| Compound | Space group | Theory | K_0 [GPa] |
|---|---|---|---|
| Sc3ZnN | Pm-3m | GGA-PBEsol | 114 |